Computed values

With r2SCAN on r2SCAN+rVV10 geometries, we obtain for a Si atom (in Cl4Si2; bonded to Cl and Si, and to N of the surface) of the adsorbed product of the step N-Si(SiCl3)Cl2* + H → N-Si(SiCl3)Cl* + HCl (earlier: Si2Cl6 binds at N-H and loses Cl as HCl; SiCl3 = trichlorosilyl) on Si₃N₄(0001) (β phase, NH₂: 6.0 nm⁻², NH: 6.0 nm⁻²) (adsorption density 0.67 nm⁻²) (remark: the product may have lower forms; less sure, as electrons probably drifted into a level that the hole pulls down) a final-state Bader charge of Si, including the core-hole charge of 0.99 e, a local spin moment of Si in the presence of the core hole of 0.16 Bohr magnetons and a Bader electron gain ΔN of the adsorbate in response to core ionization (overestimates the transferred charge) of 0.61. Calculations on substitutional Si on the Ta site in amorphous Ir₄₅Ta₅₅ (site average) with r2SCAN meta-GGA (remark: a learned potential made the glass) yield a Bader effective charge of Si, positive for electron loss of -0.14 e, a Bader volume of Si of 13.4 Å^3, a m_Si of 0 Bohr magnetons and a first-neighbour distance of the Si atom of 2.50 Å. Calculations on a Si atom (in SiH3; bonded to 3 H, and to O and 2 Cu of the surface) of reacted Si2H6 (split into SiH3 (on Cu and O) and SiH3 (on Cu)) on bare Cu₂O(111) surface (adsorption density 0.81 nm⁻²) with r2SCAN on r2SCAN+rVV10 geometries (remark: another termination may be more stable; the surface is metastable, as it has a lower form; includes a rearrangement of the slab; other products may be lower) yield a ground-state q_Bader(Si) of 2.68 e, a final-state Bader charge of Si, including the core-hole charge of 1.76 e and a Bader electron gain ΔN of the adsorbate in response to core ionization (overestimates the transferred charge) of 0.61. Calculations on a Si atom (in Cl5Si2; bonded to 3 Cl and Si) of reacted Si2Cl6 (split into Cl5FSi2 (with F from the slab, on Hf) and Cl (on Hf)) on amorphous HfO₂ bearing 6.7 fluorine atoms per square nanometer (adsorption density 0.84 nm⁻²) with r2SCAN on r2SCAN+rVV10 geometries (remark: one small patch, and a learned potential made the glass; the surface is metastable, as it has a lower form; other products may be lower) yield a ground-state q_Bader(Si) of 2.33 e, a final-state Bader charge of Si, including the core-hole charge of 1.41 e and a Bader electron gain ΔN of the adsorbate in response to core ionization (overestimates the transferred charge) of 0.11. With r2SCAN on r2SCAN+rVV10 geometries, we obtain for a surface Si atom (bonded to 2 Si and Ge, and to Al of the adsorbate; level with the adsorbate-free surface's top heavy atom) beside the adsorbed product of the step Si-H* + AlMe2(OiPr) → Si-AlMe(OiPr)* + CH4 on H/Si₀.₅Ge₀.₅(100)-(2×1) with two H per dimer, one on each atom (adsorption density 0.82 nm⁻²) (remark: one random arrangement of the alloy; the product may have lower forms) a ground-state q_Bader(Si) of -0.43 e and a final-state Bader charge of Si, including the core-hole charge of -1.39 e. With r2SCAN on r2SCAN+rVV10 geometries, we obtain for a Si atom (bonded to 2 C and 2 Cl) of intact adsorbed SiMe2Cl2 on bare Ru(0001) (coverage 0.99 per nm²) (remark: at best metastable, as a reacted form is lower) a ground-state q_Bader(Si) of 2.79 e, a final-state Bader charge of Si, including the core-hole charge of 1.79 e and a Bader electron gain ΔN of the adsorbate in response to core ionization (overestimates the transferred charge) of 0.67. With r2SCAN on r2SCAN+rVV10 geometries, we obtain for a surface Si atom (bonded to 4 Ti and Si, and to C of the adsorbate; level with the adsorbate-free surface's top heavy atom) beside intact adsorbed CF on clean (001) face of TiSi₂ in the C54 structure (adsorption density 0.64 nm⁻²) (remark: the thin slab distorts; the surface is metastable, as it has a lower form; at best metastable, as a reacted form is lower) a ground-state q_Bader(Si) of 0.29 e and a final-state Bader charge of Si, including the core-hole charge of -0.33 e. With r2SCAN on r2SCAN+rVV10 geometries, we obtain for a surface Si atom (bonded to 3 Si, and to Cu of the adsorbate; 0.1 Å below the adsorbate-free surface's top heavy atom) beside the adsorbed product of the step Si-H* + Cu(hfac)2 → Si-Cu(hfac)* + Hhfac on Si(100)-(2×1), with one H on each dimer atom (coverage 0.85 per nm²) (remark: the product may have lower forms) a ground-state q_Bader(Si) of 0.01 e, a final-state Bader charge of Si, including the core-hole charge of -1.07 e, a Si local magnetic moment (spin part, ground state) of 0.19 Bohr magnetons and a local spin moment of Si in the presence of the core hole of 0.14 Bohr magnetons. With r2SCAN meta-GGA, we obtain for Be on Si's site next to P on C's site in 4H-SiC (P63mc) (4H polytype, charge -1, on the Si site with 4 C at 1.89 to 1.90 Å and the C site with 4 Si at 1.89 Å, atom: Si with 3 C at 1.86 to 1.87 Å and 1 P at 2.14 Å, 2.1 Å from the defect) a Si Bader charge q (ground state) of 2.65 e and a shift in the QTAIM atomic charge of Si from its value in the defect-free crystal of -0.08 e. With r2SCAN meta-GGA, we obtain for C on O's site next to interstitial Li in α-quartz SiO2 (P3221) (charge -1) a Bader charge of one Si atom 3.7 Å from the defect center of 3.11 e, a Bader charge of one Si atom 4.0 Å from the defect center of 3.20 e, a Bader charge of one O atom 4.0 Å from the defect center of -1.63 e, an O Bader charge averaged over 3 atoms located 4.3 Å from the center of the defect of -1.63 e, a Bader charge of one Si atom 5.1 Å from the defect center of 3.23 e and a Bader charge of one O atom 5.2 Å from the defect center of -1.63 e. With r2SCAN meta-GGA, we obtain for Si on B's site next to Si on B's site in h-BN (P63/mmc) (at the measured lattice, charge 0, atom: Si with 4 N at 1.64 to 1.95 Å, part of the defect) a Si Bader charge q (ground state) of 3.05 e. With r2SCAN meta-GGA, we obtain for a defect pair of an interstitial H atom and a missing O atom (Hᵢ–v_O) in zircon (ZrSiO₄) (charge -1, atom: Si with 3 O at 1.68 to 1.70 Å, 1.4 Å from the defect) (remark: the vacancy's electrons may be shared out unevenly) a Si Bader charge q (ground state) of 1.98 e and a shift in the QTAIM atomic charge of Si from its value in the defect-free crystal of -1.21 e.